Calculated properties

Task: estimate the LAK on r2SCAN geometries result for an O atom (bonded to 2 Ga and 1 Zn; 3.07 Å from the defect) at an O vacancy (charge 0; the missing O was bonded to 3 Ga; nearest metals Ga at 2.2 Å, Ga at 2.3 Å, Ga at 2.3 Å, Zn at 2.8 Å and Ga at 3.1 Å) in amorphous In-Ga-Zn oxide (In:Ga:Zn = 1:4:1) (remark: such values missed their lab check; a learned potential made the glass; includes a lasting rearrangement of the glass).
Answer: oxygen-17 quadrupolar coupling C_Q 4.53 MHz

Task: estimate the r2SCAN with semicore states result for an O atom (bonded to 3 In and 1 Zn at 1.93 to 2.31 Å) in In-Zn-O in the amorphous phase (In:Zn at. ratio 5:1) (pristine structure from quench run 7) (remark: such values missed their lab check; a learned potential made the glass).
Answer: oxygen-17 quadrupolar coupling C_Q 1.28 MHz

Task: estimate the LAK on r2SCAN geometries result for an O atom (bonded to 2 Ga and 1 Zn; 2.48 Å from the defect) at interstitial H (charge -1; as a hydroxyl; nearest metals Ga at 2.3 Å, Ga at 2.4 Å, In at 2.5 Å, Ga at 2.6 Å and In at 2.9 Å) in a-In–Ga–Zn–O with cation ratio In:Ga:Zn = 1:2:1 (remark: such values missed their lab check; a learned potential made the glass; metals trap two of the electrons, and in HSE06 such forms are almost never as stable as charge +1; includes a lasting rearrangement of the glass).
Answer: oxygen-17 quadrupolar coupling C_Q 5.49 MHz

Q: What does r2SCAN meta-GGA give for an O atom (bonded to 3 Ga; 2.50 Å from the defect) at an O vacancy with one H 4.3 Å away (charge +1; as H on metal; the missing O was bonded to 3 Ga and 1 Zn; the metals nearest to the vacant site are Ga at 2.1 Å, Zn at 2.2 Å, Ga at 2.4 Å, Ga at 2.5 Å and Ga at 3.1 Å) in low-density amorphous InGaZnO₄ (5.53 g/cm³) (remark: such values missed their lab check; a learned potential made the glass; the structure isn't a minimum in HSE06)?
A: The oxygen-17 quadrupolar coupling C_Q is 5.56 MHz and the η_Q is 0.72.

Task: estimate the LAK on r2SCAN geometries result for an O atom (bonded to 3 In and 1 Zn at 2.09 to 2.20 Å) in In-Zn-O in the amorphous phase (In:Zn at. ratio 2:1) (pristine structure from quench run 6) (remark: such values missed their lab check; a learned potential made the glass).
Answer: oxygen-17 quadrupolar coupling C_Q 2.77 MHz

Task: estimate the r2SCAN meta-GGA result for an O atom (bonded to 1 Ga and 3 Zn; 2.73 Å from the defect) at an O vacancy holding one H (charge +1; as H on metal; the missing O was bonded to 1 Ga and 2 Zn; nearest metals Zn at 1.8 Å, Ga at 1.8 Å, Ga at 2.8 Å, Zn at 2.9 Å and Zn at 3.4 Å) in a-In–Ga–Zn–O with cation ratio In:Ga:Zn = 1:3:6 (remark: such values missed their lab check; a learned potential made the glass; the sign means little, as η is near 1).
Answer: oxygen-17 quadrupolar coupling C_Q 2.21 MHz and η_Q 0.90

Q: What does HSE06 on r2SCAN geometries give for an O atom (bonded to 2 In and 1 Ga; 3.24 Å from the defect) at interstitial H (charge -1; as H on metal; nearest metals In at 1.8 Å, In at 2.0 Å, Ga at 2.7 Å, Ga at 2.9 Å and Ga at 3.0 Å) in In-Ga-O in the amorphous phase (In:Ga at. ratio 1:2) (remark: such values missed their lab check; a learned potential made the glass; usually not the lowest form at this charge; the sign means little, as η is near 1)?
A: The oxygen-17 quadrupolar coupling C_Q is 4.47 MHz.

Q: What does HSE06 on r2SCAN geometries give for an O atom (bonded to 3 Ga; 3.08 Å from the defect) at an O vacancy (charge +2; the missing O was bonded to 3 Ga; nearest metals Ga at 1.9 Å, Ga at 1.9 Å, Ga at 2.0 Å, Ga at 3.1 Å and Ga at 3.2 Å) in a-Ga₂O₃ (remark: such values missed their lab check; a learned potential made the glass)?
A: The oxygen-17 quadrupolar coupling C_Q is 4.74 MHz.

Q: What does HSE06 on r2SCAN geometries give for an O atom (bonded to 1 In, 1 Ga and 1 Zn; 2.48 Å from the defect) at an O vacancy holding one H (charge -1; as H on metal; the missing O was bonded to 3 In and 1 Ga; nearest metals In at 1.8 Å, Ga at 1.9 Å, In at 2.4 Å, In at 2.8 Å and In at 3.4 Å) in a-In–Ga–Zn–O with cation ratio In:Ga:Zn = 10:1:1 (remark: such values missed their lab check; a learned potential made the glass; it may ionize in a larger cell; metals trap two of the electrons, and in HSE06 such forms are almost never as stable as charge +1)?
A: The oxygen-17 quadrupolar coupling C_Q is 4.22 MHz.

Q: What does HSE06 on r2SCAN geometries give for an O atom (bonded to 2 In and 2 Ga; 3.42 Å from the defect) at an O vacancy with one H 5.5 Å away (charge +1; as H on metal; the missing O was bonded to 1 In and 2 Ga; the metals nearest to the vacant site are Ga at 1.8 Å, Ga at 2.1 Å, In at 2.3 Å, Ga at 2.8 Å and Ga at 3.3 Å) in a-In–Ga–Zn–O with cation ratio In:Ga:Zn = 2:3:1 (remark: such values missed their lab check; a learned potential made the glass)?
A: The oxygen-17 quadrupolar coupling C_Q is -1.49 MHz.

Task: estimate the r2SCAN meta-GGA result for an O atom (bonded to 4 In; 3.75 Å from the defect) at interstitial H (charge -1; as a hydroxyl; nearest metals In at 2.5 Å, In at 2.7 Å, In at 2.8 Å, In at 3.2 Å and In at 3.3 Å) in amorphous In-Ga-Zn oxide (In:Ga:Zn = 4:1:1) (remark: such values missed their lab check; a learned potential made the glass; metals trap two of the electrons, and in HSE06 such forms are almost never as stable as charge +1; includes a lasting rearrangement of the glass).
Answer: oxygen-17 quadrupolar coupling C_Q 1.23 MHz and η_Q 0.75

Task: estimate the r2SCAN meta-GGA result for an O atom (bonded to 2 In and 2 Zn; 2.80 Å from the defect) at interstitial H (charge -1; as a hydroxyl; nearest metals In at 2.5 Å, In at 2.5 Å, Zn at 2.5 Å, In at 2.6 Å and In at 2.7 Å) in amorphous In-Ga-Zn oxide (In:Ga:Zn = 5:1:3) (remark: such values missed their lab check; a learned potential made the glass; it may ionize in a larger cell; metals trap two of the electrons, and in HSE06 such forms are almost never as stable as charge +1; includes a lasting rearrangement of the glass).
Answer: oxygen-17 quadrupolar coupling C_Q 2.85 MHz and η_Q 0.80

Q: What does r2SCAN with semicore states give for an O atom (bonded to 3 In at 2.00 to 2.22 Å) in amorphous In-Ga oxide (In:Ga = 3:1) (defect-free, quenched sample 5) (remark: such values missed their lab check; a learned potential made the glass)?
A: The oxygen-17 quadrupolar coupling C_Q is 5.04 MHz.

Q: What does LAK on r2SCAN geometries give for an O atom (bonded to 1 In and 3 Zn at 2.05 to 2.16 Å) in In-Zn-O in the amorphous phase (In:Zn at. ratio 1:2) (pristine structure from quench run 6) (remark: such values missed their lab check; a learned potential made the glass)?
A: The oxygen-17 quadrupolar coupling C_Q is 5.36 MHz.

Task: estimate the HSE06 on r2SCAN geometries result for an O atom (bonded to 1 In and 2 Ga; 3.11 Å from the defect) at interstitial H (charge -1; as H on metal; nearest metals Ga at 1.7 Å, Ga at 1.9 Å, Ga at 2.8 Å, Ga at 2.9 Å and In at 3.3 Å) in a-In–Ga–Zn–O with cation ratio In:Ga:Zn = 3:2:1 (remark: such values missed their lab check; a learned potential made the glass; usually not the lowest form at this charge).
Answer: oxygen-17 quadrupolar coupling C_Q 5.79 MHz

Q: What does HSE06 on r2SCAN geometries give for an O atom (bonded to 1 In and 2 Ga; 3.84 Å from the defect) at an O vacancy (charge +2; the missing O was bonded to 2 In and 1 Ga; nearest metals Ga at 2.6 Å, In at 2.6 Å, In at 2.8 Å, In at 3.2 Å and In at 3.4 Å) in In-Ga-O in the amorphous phase (In:Ga at. ratio 2:1) (remark: such values missed their lab check; a learned potential made the glass; includes a lasting rearrangement of the glass)?
A: The oxygen-17 quadrupolar coupling C_Q is -3.09 MHz.

Q: What does r2SCAN meta-GGA give for an O atom (bonded to 1 In and 2 Ga; 2.63 Å from the defect) at an O vacancy with one H 2.1 Å away (charge -1; as H on metal; the missing O was bonded to 2 Ga and 1 Zn; the metals nearest to the vacant site are Ga at 1.4 Å, Ga at 1.4 Å, Zn at 2.1 Å, In at 3.1 Å and Zn at 3.1 Å) in a-In–Ga–Zn–O with cation ratio In:Ga:Zn = 1:1:2 (remark: such values missed their lab check; a learned potential made the glass; metals trap two of the electrons, and in HSE06 such forms are almost never as stable as charge +1)?
A: The oxygen-17 quadrupolar coupling C_Q is 5.87 MHz and the η_Q is 0.20.

Task: estimate the r2SCAN meta-GGA result for an O atom (bonded to 3 Ga; 3.29 Å from the defect) at interstitial H (charge -1; as H on metal; nearest metals Ga at 1.5 Å, In at 2.5 Å, Ga at 2.8 Å, Ga at 2.9 Å and Ga at 3.2 Å) in amorphous In-Ga oxide (In:Ga = 1:5) (remark: such values missed their lab check; a learned potential made the glass; usually not the lowest form at this charge).
Answer: oxygen-17 quadrupolar coupling C_Q 4.49 MHz and η_Q 0.14

Q: What does HSE06 on r2SCAN geometries give for an O atom (bonded to 1 In and 3 Zn; 3.83 Å from the defect) at interstitial H (charge +1; as a hydroxyl; nearest metals Zn at 2.3 Å, Ga at 2.6 Å, Ga at 2.7 Å, In at 2.9 Å and Zn at 2.9 Å) in a-In–Ga–Zn–O with cation ratio In:Ga:Zn = 1:1:4 (remark: such values missed their lab check; a learned potential made the glass; the sign means little, as η is near 1)?
A: The oxygen-17 quadrupolar coupling C_Q is 1.47 MHz.

Task: estimate the r2SCAN with semicore states result for an O atom (bonded to 2 Ga and 1 Zn at 1.84 to 1.96 Å) in Ga-Zn-O in the amorphous phase (Ga:Zn at. ratio 2:1) (pristine structure from quench run 5) (remark: such values missed their lab check; a learned potential made the glass).
Answer: oxygen-17 quadrupolar coupling C_Q 5.33 MHz

Q: What does r2SCAN meta-GGA give for an O atom (bonded to 1 Ga and 2 Zn; 3.57 Å from the defect) at interstitial H (charge +1; as a hydroxyl; nearest metals Zn at 2.4 Å, Ga at 2.4 Å, Zn at 2.4 Å, Ga at 2.6 Å and Zn at 3.0 Å) in Ga-Zn-O in the amorphous phase (Ga:Zn at. ratio 1:1) (remark: such values missed their lab check; a learned potential made the glass)?
A: The oxygen-17 quadrupolar coupling C_Q is 5.23 MHz and the η_Q is 0.74.

Task: estimate the r2SCAN meta-GGA result for an O atom (bonded to 1 Ga and 3 Zn; 3.09 Å from the defect) at an O vacancy holding one H (charge +1; as H on metal; the missing O was bonded to 4 Zn; nearest metals Zn at 1.7 Å, Zn at 1.9 Å, Zn at 2.1 Å, Zn at 2.4 Å and Zn at 3.4 Å) in amorphous Ga-Zn oxide (Ga:Zn = 1:2) (remark: such values missed their lab check; a learned potential made the glass).
Answer: oxygen-17 quadrupolar coupling C_Q 2.16 MHz and η_Q 0.61

Task: estimate the r2SCAN meta-GGA result for an O atom (bonded to 2 In and 1 Ga; 3.94 Å from the defect) at an O vacancy with one H 3.7 Å away (charge -1; as H on metal; the missing O was bonded to 2 In and 2 Zn; the metals nearest to the vacant site are Zn at 1.8 Å, In at 2.0 Å, Zn at 2.3 Å, In at 2.7 Å and In at 3.4 Å) in amorphous In-Ga-Zn oxide (In:Ga:Zn = 5:1:6) (remark: such values missed their lab check; a learned potential made the glass; it may ionize in a larger cell; metals trap two of the electrons, and in HSE06 such forms are almost never as stable as charge +1).
Answer: oxygen-17 quadrupolar coupling C_Q 3.38 MHz and η_Q 0.64

Q: What does HSE06 on r2SCAN geometries give for an O atom (bonded to 4 In; 3.63 Å from the defect) at an O vacancy holding one H (charge -1; as H on metal; the missing O was bonded to 4 In; nearest metals In at 1.9 Å, In at 2.2 Å, In at 2.4 Å, In at 2.4 Å and In at 3.4 Å) in a-In₂O₃ (remark: such values missed their lab check; a learned potential made the glass; it may ionize in a larger cell; metals trap two of the electrons, and in HSE06 such forms are almost never as stable as charge +1; includes a lasting rearrangement of the glass; the sign means little, as η is near 1)?
A: The oxygen-17 quadrupolar coupling C_Q is 3.37 MHz.